Calculated properties

| crystal | symmetry | method | net spin moment [Bohr magnetons per atom] |
|---|---|---|---|
| PdPb | P63/mmc, hexagonal | r²SCAN+rVV10 | 0.00 |
| Sr2HfGeO6 | I4/m, tetragonal | r2SCAN | 0.00 |
| Li5Pd8Pb3 | Pm-3m | r²SCAN+rVV10 | 0.00 |
| ThSi2 | P6/mmm, hexagonal | PBE | 0.00 |
| columbite-type SnO2 | - | r²SCAN+rVV10 | 0.00 |
| Si2P2S | P42/mnm, tetragonal | r2SCAN | 0.00 |
| PaSb | Fm-3m, cubic | r2SCAN | 0.00 |
| ZrPSe | P4/nmm | r2SCAN | 0.00 |